Calculated properties

r2SCAN+rVV10 with HSE06 band edges predicts that a vertical MoSSe/MoTeS heterostructure of monolayers has an electron barrier from the lower sheet into the upper of 1.04 eV.
r2SCAN+rVV10 with HSE06 band edges gives a vertical Mo0.25W0.75Te2/PtSe2 heterostructure of monolayers an electron barrier from the lower sheet into the upper of 0.355 eV.
r2SCAN+rVV10 with HSE06 band edges gives a vertical PtSeTe/Mo0.25W0.75Te2 heterostructure of monolayers an electron barrier from the lower sheet into the upper of -0.0257 eV.
r2SCAN+rVV10 with HSE06 band edges gives a vertical Ca(OH)2/HgI2 heterostructure of monolayers an electron barrier from the lower sheet into the upper of 2.92 eV.
r2SCAN+rVV10 with HSE06 band edges gives a vertical CdCl2/ZrSe3 heterostructure of monolayers an electron barrier from the lower sheet into the upper of 1.02 eV.
r2SCAN+rVV10 with HSE06 band edges predicts that a vertical Mo0.75W0.25Se2/WSeS heterostructure of monolayers has an electron barrier from the lower sheet into the upper of 0.230 eV.
r2SCAN+rVV10 with HSE06 band edges predicts that a vertical LaOBr/PtSe2 heterostructure of monolayers has an electron barrier from the lower sheet into the upper of 1.73 eV.
r2SCAN+rVV10 with HSE06 band edges gives a vertical HfS2/ZrS2 heterostructure of monolayers an electron barrier from the lower sheet into the upper of 0.135 eV.